Computed values

Formula & Symmetry & System & Functional & Remark & Calculated smallest direct gap [eV] & experiment \\
\hline
trigonal Cd$_{4}$S$_{2}$SeTe & P3m1, trigonal & - & HSE & - & 0.528 & - \\
triclinic HfCa$_{4}$N$_{4}$ & P$\bar{1}$, triclinic & -2% biaxial strain in the (100) plane & RPBE & - & 1.438 & - \\
tetragonal WO3 & P4/ncc & - & HSE06@PBE & - & 2.386 & WO3 (P21/c): smallest direct gap = 3.5 eV (direct optical gap, photoelectrochemical) \\
wurtzite BeO & P63mc & - & r²SCAN & - & 8.322 & band gap = 10.6 eV \\
BaTi2O5 & C2 & - & r²SCAN & - & 2.998 & - \\
monoclinic K$_{2}$S$_{2}$O$_{4}$ClF & Pm, monoclinic & -3% uniaxial strain along [100], other dimensions held & GGA-PBEsol & - & 1.697 & - \\
trigonal InScN$_{2}$ & P3m1, trigonal & - & PBE0 & - & 2.955 & - \\
zinc-blende GaAs & F-43m & +2% biaxial strain in the (001) plane & DFT-LDA & doubtful: the gap is so narrow that the bands may be crossed or inverted & 0.118 & unstrained GaAs (F-43m): band gap = 1.43 eV (bulk) \\
monoclinic SnGe$_{2}$SiO$_{8}$ & Pm, monoclinic & - & GGA-PBEsol & - & 1.730 & - \\
rhombohedral Zn$_{3}$Cd$_{2}$S$_{4}$Se & R3m, rhombohedral & - & HSEsol & - & 2.205 & - \\
orthorhombic lanthanum orthotantalate & - & -1.2% biaxial strain in the (001) plane & r²SCAN & - & 4.123 & - \\
monoclinic Hf$_{2}$SrBaO$_{6}$ & Pm, monoclinic & on the lattice of BaSrTi2O6 & GGA-PBEsol & - & 3.845 & - \\
wurtzite CuCl & P63mc & +1% biaxial strain in the (0001) plane, other dimensions held & GFN1-xTB (tight binding) & - & 1.776 & unstrained CuCl (F-43m): band gap = 3.4 eV (direct) \\
monoclinic PtHfS$_{2}$Se$_{2}$ & P2/m, monoclinic & +1.12% shear strain between [001] and [010] & HSE03 & - & 1.358 & - \\
tetragonal CdSnO$_{2}$ & P4mm, tetragonal & - & HSE06@PBE & - & 1.459 & - \\
orthorhombic Sc$_{3}$InN$_{4}$ & Pmm2, orthorhombic & +3% biaxial strain in the (001) plane, other dimensions held & HSE & - & 2.195 & - \\